According to RPBE//r2SCAN+rVV10, the reaction S-H* + HfCl4 → S-HfCl3* + HCl (first ligand exchange) on germanium (100)-(2×1) surface passivated with one SH and one H per dimer, SH groups in a line on one side of the dimer row (A = 1.28 nm² per surface cell) (remark: r2SCAN+rVV10 missed its lab check on barriers; no saddle was found) has an activation barrier (from the adsorbed state) of 0.36 eV and an overall barrier (largest rise from any state to a later one, desorption included) of 0.94 eV.
According to r2SCAN+rVV10//rev-vdW-DF2, Al(CH3)3Br(ads) → Al(CH3)3(ads) + Br(ads) on Al-terminated Al3Ti(110) (remark: this method puts whole depositions too far uphill) has a reaction energy (each species adsorbed separately) of -0.47 eV.